First-principles data

When an In atom (bonded to 5 O at 2.01 to 2.19 Å) in amorphous In-Ga-Zn oxide (In:Ga:Zn = 1:2:1) (defect-free, quenched sample 5) is calculated with LAK on r²SCAN geometries (remark: such values missed their lab check, which had only other elements; a learned potential made the glass), the quadrupole coupling C_Q of ¹¹⁵In is 243 MHz. We ran HSE06 on r²SCAN geometries on an In atom (bonded to 6 O; 3.82 Å from the defect) at an O vacancy (charge 0; the missing O was bonded to 2 In and 1 Zn; nearest metals In at 1.5 Å, In at 1.9 Å, Zn at 2.1 Å, Zn at 3.6 Å and In at 3.6 Å) in amorphous In-Zn mixed oxide with a molar In-to-Zn ratio of 2:1 (remark: such values missed their lab check, which had only other elements; a learned potential made the glass; includes a lasting rearrangement of the glass) and found that its quadrupole coupling C_Q of ¹¹⁵In is -280 MHz. We ran r2SCAN on an In atom (with a share of the trapped electrons; neighbours O at 2.07, 2.13 and 2.13 Å; H at 2.34 Å; nearest metal In at 2.97 Å; 1.66 Å from the defect) at an O vacancy with one H 3.6 Å away (charge -1; as H on metal; the missing O was bonded to 3 In and 1 Zn; the metals nearest to the vacant site are In at 1.7 Å, In at 2.0 Å, In at 2.3 Å, In at 3.5 Å and In at 3.9 Å) in a-InGaZnO (In:Ga:Zn = 10:1:1) (remark: such values missed their lab check, which had only other elements; a learned potential made the glass; it may ionize in a larger cell; metals trap two of the electrons, and in HSE06 such forms are almost never as stable as charge +1; the sign means little, as η is near 1) and found that its quadrupole coupling C_Q of ¹¹⁵In is 214 MHz and its field-gradient asymmetry η is 0.86. When an In atom (bonded to 6 O; 3.41 Å from the defect) at an O vacancy holding one H (charge +1; as H on metal; the missing O was bonded to 1 In and 2 Ga; nearest metals Ga at 2.0 Å, In at 2.1 Å, Ga at 2.2 Å, Ga at 3.1 Å and In at 3.6 Å) in a-InGaZnO (In:Ga:Zn = 1:4:1) is calculated with HSE06 on r²SCAN geometries (remark: such values missed their lab check, which had only other elements; a learned potential made the glass), the quadrupole coupling C_Q of ¹¹⁵In is -119 MHz. We ran r²SCAN with semicore states on an In atom (bonded to 5 O at 2.07 to 2.28 Å) (the higher in coupling of 2 such) in amorphous In-Zn mixed oxide with a molar In-to-Zn ratio of 1:2 (melt-quench model no. 6, without defects) (remark: such values missed their lab check, which had only other elements; a learned potential made the glass; the sign means little, as η is near 1) and found that its quadrupole coupling C_Q of ¹¹⁵In is 311 MHz. When an In atom (bonded to 6 O at 2.08 to 2.28 Å) in amorphous In-Ga mixed oxide with a molar In-to-Ga ratio of 1:5 (melt-quench model no. 7, without defects) is calculated with r²SCAN with semicore states (remark: such values missed their lab check, which had only other elements; a learned potential made the glass), the quadrupole coupling C_Q of ¹¹⁵In is 115 MHz. When an In atom (bonded to 5 O; 2.96 Å from the defect) at interstitial H (charge +1; as a hydroxyl; nearest metals In at 2.6 Å, In at 2.7 Å, Ga at 2.7 Å, In at 2.8 Å and In at 3.0 Å) in a-InGaZnO (In:Ga:Zn = 2:1:2) is calculated with LAK on r²SCAN geometries (remark: such values missed their lab check, which had only other elements; a learned potential made the glass), the quadrupole coupling C_Q of ¹¹⁵In is -170 MHz. We ran LAK on r²SCAN geometries on an In atom (bonded to 4 O at 2.01 to 2.10 Å) in a-InGaZnO (In:Ga:Zn = 2:3:1) (melt-quench model no. 4, without defects) (remark: such values missed their lab check, which had only other elements; a learned potential made the glass) and found that its quadrupole coupling C_Q of ¹¹⁵In is -311 MHz. We ran LAK on r²SCAN geometries on an In atom (bonded to 6 O; 3.41 Å from the defect) at interstitial H (charge -1; as H on metal; nearest metals In at 1.8 Å, In at 2.0 Å, In at 3.0 Å, In at 3.4 Å and Ga at 3.5 Å) in amorphous In-Ga mixed oxide with a molar In-to-Ga ratio of 2:1 (remark: such values missed their lab check, which had only other elements; a learned potential made the glass; usually not the lowest form at this charge; includes a lasting rearrangement of the glass) and found that its quadrupole coupling C_Q of ¹¹⁵In is -163 MHz. When an In atom (bonded to 6 O; to 5 O without the defect; 3.92 Å from the defect) at an O vacancy holding one H (charge -1; as H on metal; the missing O was bonded to 4 In; nearest metals In at 1.9 Å, In at 1.9 Å, In at 2.2 Å, In at 2.7 Å and In at 3.9 Å) in a-InGaZnO (In:Ga:Zn = 4:1:1) is calculated with LAK on r²SCAN geometries (remark: such values missed their lab check, which had only other elements; a learned potential made the glass; it may ionize in a larger cell; metals trap two of the electrons, and in HSE06 such forms are almost never as stable as charge +1), the quadrupole coupling C_Q of ¹¹⁵In is -198 MHz. When an In atom (bonded to 5 O; 3.06 Å from the defect) at interstitial H (charge -1; as H on metal; nearest metals Ga at 1.6 Å, Ga at 2.0 Å, Ga at 2.9 Å, Ga at 3.0 Å and In at 3.1 Å) in amorphous In-Ga oxide (In:Ga = 1:2) is calculated with r2SCAN (remark: such values missed their lab check, which had only other elements; a learned potential made the glass; usually not the lowest form at this charge), the quadrupole coupling C_Q of ¹¹⁵In is -148 MHz and the field-gradient asymmetry η is 0.34. We ran HSE06 on r²SCAN geometries on an In atom (with a share of the trapped electrons; neighbours O at 2.15, 2.15, 2.20, 2.28 and 2.33 Å; nearest metal In at 2.96 Å; 3.13 Å from the defect) at interstitial H (charge -1; as a hydroxyl; nearest metals Ga at 2.4 Å, In at 2.6 Å, In at 2.7 Å, In at 2.8 Å and In at 2.9 Å) in amorphous In-Ga mixed oxide with a molar In-to-Ga ratio of 3:1 (remark: such values missed their lab check, which had only other elements; a learned potential made the glass; metals trap two of the electrons, and in HSE06 such forms are almost never as stable as charge +1; includes a lasting rearrangement of the glass) and found that its quadrupole coupling C_Q of ¹¹⁵In is -123 MHz and its field-gradient asymmetry η is 0.16. When an In atom (bonded to 6 O at 2.12 to 2.31 Å) in amorphous In-Zn mixed oxide with a molar In-to-Zn ratio of 5:1 (melt-quench model no. 4, without defects) is calculated with LAK on r²SCAN geometries (remark: such values missed their lab check, which had only other elements; a learned potential made the glass), the quadrupole coupling C_Q of ¹¹⁵In is 89 MHz. When an In atom (bonded to 5 O; 2.48 Å from the defect) at interstitial H (charge -1; as a hydroxyl; nearest metals Zn at 2.3 Å, Zn at 2.4 Å, In at 2.5 Å, Zn at 2.7 Å and Ga at 2.8 Å) in a-InGaZnO (In:Ga:Zn = 5:1:3) is calculated with HSE06 on r²SCAN geometries (remark: such values missed their lab check, which had only other elements; a learned potential made the glass; the structure isn't a minimum in HSE06; it may ionize in a larger cell; metals trap two of the electrons, and in HSE06 such forms are almost never as stable as charge +1; includes a lasting rearrangement of the glass), the quadrupole coupling C_Q of ¹¹⁵In is -224 MHz. We ran LAK on r²SCAN geometries on an In atom (neighbours O at 2.02, 2.10, 2.18 and 2.49 Å; H at 1.70 Å; nearest metal In at 3.19 Å; 1.7 Å from the defect) at an O vacancy with one H 2.3 Å away (charge -1; as H on metal; the missing O was bonded to 3 In and 1 Ga; the metals nearest to the vacant site are Ga at 1.8 Å, In at 2.1 Å, In at 2.3 Å, In at 2.7 Å and Zn at 3.0 Å) in a-InGaZnO (In:Ga:Zn = 3:1:2) (remark: such values missed their lab check, which had only other elements; a learned potential made the glass; the structure isn't a minimum in HSE06; it may ionize in a larger cell; metals trap two of the electrons, and in HSE06 such forms are almost never as stable as charge +1; the sign means little, as η is near 1) and found that its quadrupole coupling C_Q of ¹¹⁵In is -351 MHz and its field-gradient asymmetry η is 0.95. When an In atom (bonded to 5 O; to 6 O without the defect; 2.41 Å from the defect) at an O vacancy (charge +2; the missing O was bonded to 3 In and 1 Zn; nearest metals In at 2.2 Å, Zn at 2.4 Å, In at 2.4 Å, In at 2.5 Å and Zn at 2.8 Å) in amorphous In-Ga-Zn oxide (In:Ga:Zn = 2:1:3) is calculated with r2SCAN (remark: such values missed their lab check, which had only other elements; a learned potential made the glass), the quadrupole coupling C_Q of ¹¹⁵In is 311 MHz and the field-gradient asymmetry η is 0.45. When an In atom (bonded to 6 O; 3.42 Å from the defect) at an O vacancy with one H 2.2 Å away (charge -1; as H on metal; the missing O was bonded to 2 Ga and 1 Zn; the metals nearest to the vacant site are Ga at 1.6 Å, Ga at 1.6 Å, Zn at 2.1 Å, Ga at 3.2 Å and Zn at 3.4 Å) in amorphous InGaZnO4 generated with a cooling rate of 3 K/ps is calculated with r2SCAN (remark: such values missed their lab check, which had only other elements; a learned potential made the glass; metals trap two of the electrons, and in HSE06 such forms are almost never as stable as charge +1), the quadrupole coupling C_Q of ¹¹⁵In is -107 MHz and the field-gradient asymmetry η is 0.72. We ran r2SCAN on an In atom (bonded to 4 O and 1 H; to 6 O without the defect; 2.07 Å from the defect) at an O vacancy holding two H (charge +2; as one H on metal and a hydroxyl; the missing O was bonded to 1 In, 2 Ga and 1 Zn; nearest metals Ga at 1.7 Å, Zn at 2.0 Å, In at 2.2 Å, Ga at 2.9 Å and In at 3.8 Å) in a-InGaZnO (In:Ga:Zn = 2:1:1) (remark: such values missed their lab check, which had only other elements; a learned potential made the glass) and found that its quadrupole coupling C_Q of ¹¹⁵In is 198 MHz and its field-gradient asymmetry η is 0.58. When an In atom (bonded to 5 O; 3.19 Å from the defect) at an O vacancy holding one H (charge -1; as H on metal; the missing O was bonded to 1 In, 1 Ga and 2 Zn; nearest metals Ga at 1.7 Å, Zn at 1.9 Å, Zn at 1.9 Å, In at 2.6 Å and Ga at 3.2 Å) in amorphous In-Ga-Zn oxide (In:Ga:Zn = 4:2:3) is calculated with HSE06 on r²SCAN geometries (remark: such values missed their lab check, which had only other elements; a learned potential made the glass; metals trap two of the electrons, and in HSE06 such forms are almost never as stable as charge +1), the quadrupole coupling C_Q of ¹¹⁵In is 267 MHz. When an In atom (bonded to 5 O; 3.83 Å from the defect) at an O vacancy holding one H (charge -1; as H on metal; the missing O was bonded to 1 In, 1 Ga and 2 Zn; nearest metals Ga at 1.8 Å, Zn at 2.1 Å, In at 2.4 Å, Zn at 2.7 Å and Ga at 3.2 Å) in a-InGaZnO (In:Ga:Zn = 3:2:1) is calculated with LAK on r²SCAN geometries (remark: such values missed their lab check, which had only other elements; a learned potential made the glass; it may ionize in a larger cell; metals trap two of the electrons, and in HSE06 such forms are almost never as stable as charge +1; the sign means little, as η is near 1), the quadrupole coupling C_Q of ¹¹⁵In is 266 MHz. When an In atom (bonded to 6 O; 3.94 Å from the defect) at an O vacancy (charge +2; the missing O was bonded to 1 In and 4 Zn; nearest metals Zn at 2.0 Å, Zn at 2.1 Å, Zn at 2.3 Å, In at 2.4 Å and Zn at 3.0 Å) in amorphous In-Zn mixed oxide with a molar In-to-Zn ratio of 1:3 is calculated with r2SCAN (remark: such values missed their lab check, which had only other elements; a learned potential made the glass; includes a lasting rearrangement of the glass), the quadrupole coupling C_Q of ¹¹⁵In is 99 MHz and the field-gradient asymmetry η is 0.85. We ran r2SCAN on an In atom (bonded to 4 O; 3.02 Å from the defect) at an O vacancy holding two H (charge +2; as one H on metal and a hydroxyl; the missing O was bonded to 4 Zn; nearest metals Zn at 1.8 Å, Zn at 2.1 Å, Zn at 2.7 Å, Zn at 2.9 Å and Ga at 3.5 Å) in a-InGaZnO (In:Ga:Zn = 1:3:6) (remark: such values missed their lab check, which had only other elements; a learned potential made the glass; the sign means little, as η is near 1) and found that its quadrupole coupling C_Q of ¹¹⁵In is -303 MHz and its field-gradient asymmetry η is 0.93. When an In atom (bonded to 5 O; 3.44 Å from the defect) at interstitial H (charge +1; as a hydroxyl; nearest metals Zn at 2.4 Å, Ga at 2.6 Å, Zn at 2.6 Å, Zn at 2.7 Å and In at 2.8 Å) in a-InGaZnO (In:Ga:Zn = 5:1:6) is calculated with HSE06 on r²SCAN geometries (remark: such values missed their lab check, which had only other elements; a learned potential made the glass), the quadrupole coupling C_Q of ¹¹⁵In is 142 MHz. We ran LAK on r²SCAN geometries on an In atom (bonded to 5 O; to 6 O without the defect; 2.55 Å from the defect) at interstitial H (charge +1; as a hydroxyl; nearest metals In at 2.6 Å, In at 2.6 Å, In at 2.6 Å, In at 2.7 Å and In at 2.8 Å) in glassy In2O3 (remark: such values missed their lab check, which had only other elements; a learned potential made the glass) and found that its quadrupole coupling C_Q of ¹¹⁵In is -233 MHz.